DFT results

formula & case & theory & E_vac − E_CBM [eV] \\
\hline
PdCo2Ta4Se12 (palladium cobalt tantalum selenide) & neutral Se monovacancy (V_{Se}) (site 6 of 6) in a sheet, 38-atom supercell & PBEsol & 5.15 \\